Calculations on a neutral Zn-on-Ag antisite (ZnAg) (site 1 of 5) in tetragonal Ag12 Ga1 Zn3 (P4/mmm) (32-atom supercell) with PBEsol yield a DOS near EF (about ±0.4 eV) of 0.303 states/eV per atom.
With HSE06, we obtain for YAg5Al7 (C2) a DOS near EF (about ±0.4 eV) of 0.217 states/eV per atom.
Calculations on a neutral O interstitial (O_i) in tetragonal Cu1 Ga6 Sr1 (P4/mmm) (32-atom supercell) with vdW-DF2 yield a DOS near EF (about ±0.4 eV) of 0.242 states/eV per atom.
Calculations on triclinic Al11 Re4 (P-1) with r²SCAN yield a DOS near EF (about ±0.4 eV) of 0.203 states/eV per atom.